First-principles data

Within r2SCAN ΔSCF, a Ga atom (neighbours O at 1.80, 1.85, 1.86 and 1.87 Å; nearest metal Zn at 2.72 Å) in a-GaZnO (Ga:Zn = 1:2) (defect-free, melt-quenched sample 2) (remark: not checked against measurements; a learned potential made the glass) is found to have a ΔEB(Ga 2p) with respect to the pristine-film Ga average of -0.61 eV. A Si atom (bonded to 1 H at 1.49 Å and 3 Si at 2.37 to 2.43 Å; 0.5 Å into the Si from the Si/SiO2 interface at the channel's upper face) in a stack of HfO2/SiO2 bilayer on (001) silicon was studied in HSE06 ΔSCF (remark: atoms' shifts narrowly missed their lab check; one small model of the interface; the frozen core made Si's shifts 12% too large in test molecules), where its Si 2p core-level shift with respect to the mean binding energy in the silicon interior equals 0.25 eV. the gas-phase reaction MoCl2(OH)3 → MoCl(OH)3 + Cl was studied in r2SCAN-D4//PBE0-D3(BJ), where its enthalpy of bond dissociation at 298 K equals 290.2 kJ mol⁻¹. AlMe2Cl adsorbed on bare Ge(100), with buckled dimers (p(2×2)) (coverage 0.78 per nm², reacted: split into AlCH3Cl (on Ge) and CH3 (on Ge), 1 Al-C bond opened) was studied in rev-vdW-DF2//r2SCAN+rVV10 (remark: the same calculation in r2SCAN+rVV10 missed its lab check; counts from the monomer, though the vapour can be largely dimers; other products may be lower), where its E_ads for reactive adsorption from the gas phase (negative if exothermic) equals -1.53 eV. Within optB88-vdW//rev-vdW-DF2, CH2CHCHCH2O on Ir(211) (remark: the same calculation in rev-vdW-DF2 missed its lab check) is found to have a formation energy w.r.t. CH4(g) + H2O(g) + H2(g) of 1.98 eV. L12 PdCu3 (No. 221) (r2SCAN-optimized geometry) was studied in PBEsol + Boltzmann transport with a constant mean free path (remark: not checked against measurements), where its [ρ(B) − ρ(0)]/ρ(0) (orbital, B ⊥ J, mean of three axes, Bλ = 100 T nm) equals 1.5 %, its [ρ(B) − ρ(0)]/ρ(0) (orbital, B ⊥ J, mean of three axes, Bλ = 1000 T nm) equals 19 %, its orbital magnetoresistance with field parallel to current (average of three axes, B times mean free path = 100 T nm) equals 0.23 % and its orbital magnetoresistance with field parallel to current (average of three axes, B times mean free path = 1000 T nm) equals 3.7 %. The etch step (*Si)SiCl3 + H2O(g) → *SiH + SiCl3(OH)(g) (H2O breaking the last Si-Si back bond) on Si(111), with one H on each top Si atom (1.15 nm² cell) was studied in HSE06-D3(BJ)//r2SCAN+rVV10 with a CCSD(T) cluster correction (remark: not checked against measurements), where its reactant adsorption energy (negative if bound) equals -0.16 eV, its overall reaction energy (isolated reactants to isolated products) equals -0.53 eV, its final-state energy relative to the separated reactants (products still adsorbed) equals -0.87 eV and its energy required to desorb the volatile reaction product equals 0.35 eV. tetragonal (P42/nmc) Hf0.5Zr0.5O2:Ni with Ni at a cation-site fraction of 6.25% and compensating V_O at an O-site fraction of 3.12% (zero pressure, one Hf15Zr15Ni2O62 SQS) was studied in r2SCAN+rVV10 (remark: the tetragonal cell is distorted, and is tetragonal only on average), where its density (ρ) equals 8.108 g/cm^3 and its effective polar-mode frequency equals 226 cm⁻¹. A Ga atom (bonded to 5 O at 1.86 to 2.05 Å) in amorphous In-Ga oxide (In:Ga = 1:1) (defect-free, quenched sample 3) was studied in LAK on r2SCAN geometries (remark: such values missed their lab check; a learned potential made the glass), where its ⁷¹Ga QCC (C_Q) equals -18.4 MHz. Interstitial Au in beta-Si3N4 (P63/m) (in its lowest form at each charge) was studied in HSE06 (remark: not checked against measurements), where its ΔE_form at ε_vol = -1.5% (hydrostatic), q = -1, EF at VBM equals 123 meV, its ΔE_form at ε_vol = +1.5% (hydrostatic), q = -1, EF at VBM equals -121 meV, its change in defect formation energy at -2% biaxial strain in the (001) plane for charge state -1, with the Fermi level at the VBM equals 302 meV, its change in defect formation energy at +2% biaxial strain in the (001) plane for charge state -1, with the Fermi level at the VBM equals -275 meV, its ΔE^f (q = -1, EF = Ev, σ ∥ [100], ε = -1%) equals 30 meV and its ΔE^f (q = -1, EF = Ev, σ ∥ [100], ε = +1%) equals -55 meV. Within r2SCAN, Sn migration by the vacancy mechanism in 4H-SiC (P63mc) (path: the lowest for long-range travel within one plane, on Si's site, paired with a vacancy of Si, charge 0) (remark: a rival form or path lies close; the supercell may bias an open shell's anisotropy; not checked against measurements) is found to have a lowest eigenvalue of the saddle-point elastic dipole tensor relative to the orientation-averaged ground state (positive for lattice expansion) of 6.1 eV, an intermediate principal component of the activation elastic dipole, saddle point minus orientation-averaged ground state (positive if it expands the crystal) of 9.8 eV and a max. principal value of the migration dipole tensor, transition state minus orientational average of the ground state (> 0 for expansion) of 34.3 eV. half-Heusler MgNiBi (r2SCAN-optimized geometry) was studied in LAK, where its ρ₀λ figure of merit in the constant-mean-free-path approximation equals 11.2 ×10⁻¹⁶ Ω m². the dissociation of SiCl2(SH)⁻ into SiCl(SH) and Cl⁻ in the gas phase was studied in ωB97M-V//ωB97X-D3(BJ) (remark: not checked against measurements), where its dissociation energy at 0 K equals 1.90 eV. The reaction P=O + NH3 → P(NH2)-OH of one molecule with one P=O bond in P2O5-SiO2 glass with an atomic ratio Si:P of 8:1 (model composition Si32P4O74) (at one 1.45 Å bond picked for a low transition state and for a low product, with the attacked P bonded to 4 O, and the double bond's O to 1 P, at the transition state) was studied in r2SCAN+rVV10 (remark: the glass is a bond-switching model), where its net Bader charge of the phosphorus atom under attack equals 3.68 e, its Bader atomic charge of O in the double bond equals -1.39 e, its atoms-in-molecules (AIM) net charge of the molecule's nitrogen equals -1.43 e and its partial charge (Bader) on the transferred H equals 0.58 e. the gas-phase dissociative ionization e⁻ + NHtBu → tBu + NH⁺ + 2 e⁻ (parent molecule: tert-butylaminyl radical) was studied in ωB97M-V//ωB97X-D3(BJ) (remark: not checked against measurements; a ground state's spin is unsure), where its thermochemical onset at 0 K equals 16.74 eV. An O vacancy (charge 0; 1.3 Å into the amorphous Si4O5N2 from the interface; nearest its centre are Si at 1.4 Å, Si at 1.5 Å and N at 2.5 Å) in a stack of Si(001)–Si4O5N2 interface was studied in PBEsol on HSE06 geometries (remark: atoms' shifts narrowly missed their lab check; one small model of the interface), where its defect-induced initial-state Si 2p core-level shift for one atom 2.9 Å from the defect center equals 0.12 eV, its defect-induced initial-state Si 2p core-level shift for one atom 3.1 Å from the defect center equals -0.02 eV, its mean initial-state O 1s core-level shift (CLS) in binding energy due to the defect for 2 atoms at 3.2 Å from its centre equals 0.03 eV, its defect-induced initial-state N 1s core-level shift for one atom 3.2 Å from the defect center equals 0.03 eV, its defect-induced initial-state Si 2p core-level shift for one atom 3.2 Å from the defect center equals 0.01 eV and its defect-induced initial-state Si 2p core-level shift for one atom 3.4 Å from the defect center equals -0.10 eV.